alpha-alumina, C(Al)-Zn(Al) associate, charge +1, spin 1/2, about C1 symmetry, nucleus: Al with 6 O at 1.83 to 1.99 Å, 1.83 Å from the atom with the most spin
functional: DFT-HSE06
²⁷Al quadrupolar coupling constant: -3.00 MHz
EFG asymmetry parameter η: 0.88
∫(ρ↑ − ρ↓) dV over the atom's Voronoi cell: -0.007 electrons
PAW-sphere s spin population of the atom: -0.003 electrons
integrated p spin density inside the atomic PAW sphere: -0.005 electrons
integrated d spin density inside the atomic PAW sphere: -0.001 electrons

w-aluminum nitride, B(Al)-Nᵢ associate, charge 0, spin 1/2, about Cs symmetry, nucleus: Al with 4 N at 1.88 to 1.91 Å, 4.21 Å from the atom with the most spin, mean of 2 alike
functional: DD-PBE0 on HSE06 geometries
²⁷Al quadrupolar coupling constant: 1.70 MHz
∫(ρ↑ − ρ↓) dV over the atom's Voronoi cell: 0.003 electrons